Q: What does r²SCAN+rVV10 give for tetragonal Y5SbTe4 (I4/mmm, No. 139)?
A: The shear modulus is 27.8 GPa, the Young's modulus is 73.1 GPa, the Poisson ratio is 0.31, the density is 6.13 g/cm³, the hydrostatic bulk modulus is 63.1 GPa and the universal anisotropy index is 2.0.

Task: estimate the r²SCAN result for tetragonal TiFeGe2 (P4/nmm, No. 129).
Answer: electrons per atom (filled shells, Ti 3d) 3.0, band centre from the Fermi level (filled shells, Ti 3d) -1.83 eV, electrons per atom (filled shells, Fe 3d) 6.7, band centre from the Fermi level (filled shells, Fe 3d) -2.89 eV, electrons per atom (filled shells, Ge 4s) 1.4 and band centre from the Fermi level (filled shells, Ge 4s) -8.91 eV

Task: estimate the r²SCAN result for IrGe2 (Cmce).
Answer: states at Fermi level with spin-orbit coupling 0.34 per eV per atom

Task: estimate the r²SCAN+rVV10 result for monoclinic Cs3Pa2UAs6 (C2/m, No. 12).
Answer: mean Bader basin volume (Cs) 38.3 Å³, mean Bader basin volume (Pa) 22.1 Å³, mean Bader basin volume (U) 21.8 Å³ and mean Bader basin volume (As) 35.3 Å³

Q: What does r²SCAN give for trigonal NbV3C2As2 (P3m1, No. 156)?
A: The states at the Fermi level per eV per atom of its element (Nb 4d) is 0.62, the states at the Fermi level per eV per atom of its element (V 3d) is 0.96, the states at the Fermi level per eV per atom of its element (C 2p) is 0.071, the states at the Fermi level per eV per atom of its element (As 4s) is 0.017 and the states at the Fermi level per eV per atom of its element (As 4p) is 0.15.

Q: What does HSE06 give for hexagonal perovskite Ba3MgIr2O9?
A: The theoretical band gap is 1.00 eV.

Task: estimate the r²SCAN result for orthorhombic La2Ir9Al16 (Immm, No. 71).
Answer: reflectance (450 nm) 44 %, reflectance (550 nm) 46 %, reflectance (633 nm) 49 % and reflectance (650 nm) 49 %

Q: What does r²SCAN give for monoclinic Ca3Zn2In4 (C2/m, No. 12)?
A: The states at the Fermi level per eV per atom of its element (Ca 3d) is 0.32, the states at the Fermi level per eV per atom of its element (Zn 3d) is 0.005, the states at the Fermi level per eV per atom of its element (In 5s) is 0.030 and the states at the Fermi level per eV per atom of its element (In 5p) is 0.29.

Task: estimate the r²SCAN+rVV10 result for monoclinic C4H5N5O4 (Pc, No. 7).
Answer: nearest neighbours (H–N) 1.01 Å, nearest neighbours (C–H) 1.09 Å, nearest neighbours (O–N) 1.23 Å, nearest neighbours (N–N) 1.30 Å and nearest neighbours (C–N) 1.32 Å

Q: What does r²SCAN give for trigonal SrIrTeO6 (P-31c, No. 163)?
A: The electrons per atom (filled shells, O 2p) is 5.0 and the band centre from the valence band top (filled shells, O 2p) is -4.13 eV.

Q: What does r²SCAN give for tetragonal Zr6MoAg (I4/mmm, No. 139)?
A: The volume is 21.2 Å³/atom.

Task: estimate the r²SCAN result for orthorhombic Nb4AuAl (Cmmm, No. 65).
Answer: reflectance (450 nm) 52 %, reflectance (550 nm) 54 %, reflectance (633 nm) 60 % and reflectance (650 nm) 61 %

Task: estimate the r²SCAN result for cubic RbMgBO3 (P213, No. 198).
Answer: bulk modulus 62 GPa

Task: estimate the r²SCAN+rVV10 result for trigonal Li2PuI6 (P-31m, No. 162).
Answer: electron mass (in the ab plane) 7.4 m_e and electron mass (along c) 46 m_e

Task: estimate the r²SCAN result for tetragonal Mn2Hg5 (P4/mbm, No. 127).
Answer: mean Bader charge (Mn) 0.78 e and mean Bader charge (Hg) -0.31 e

Q: What does r²SCAN+U give for tetragonal Mn(VO)2(PO4)2·4H2O (I4/m, No. 87)?
A: The volume is 9.8 Å³/atom.

Task: estimate the r²SCAN result for monoclinic LaMg3In2 (C2/m, No. 12).
Answer: states at the Fermi level 0.38 per eV per atom

Q: What does r²SCAN give for Tl3Mn2VSe6 (C2/m)?
A: The net moment is 0.85 μB/atom.

Task: estimate the r²SCAN+rVV10 shifted to the HSE06 gap result for rhombohedral KTl2ScCl6 (R-3, No. 148).
Answer: refractive index at 589 nm (across c) 1.90 and refractive index at 589 nm (along c) 1.89

Q: What does r²SCAN+rVV10 shifted to the HSE06 gap give for tetragonal Ag2WS4 (P-42m, No. 111)?
A: The refractive index at 589 nm (across c) is 2.73 and the refractive index at 589 nm (along c) is 2.76.

Task: estimate the r²SCAN result for orthorhombic Co2Ni5Pt (Immm, No. 71).
Answer: energy of formation 0.04 eV/atom

Q: What does r²SCAN+rVV10 give for triclinic C13H22N2O (P-1, No. 2)?
A: The mean Bader basin volume (C) is 7.5 Å³, the mean Bader basin volume (H) is 6.4 Å³, the mean Bader basin volume (O) is 17.6 Å³ and the mean Bader basin volume (N) is 13.4 Å³.

Task: estimate the r²SCAN+U result for Ce2SCl4 (C2/c).
Answer: hole mass (at 2° from the normal to the ab plane) 29 m_e

Task: estimate the r²SCAN result for monoclinic Ti4Ta2In3N3 (C2/c, No. 15).
Answer: states at Fermi level with spin-orbit coupling 0.49 per eV per atom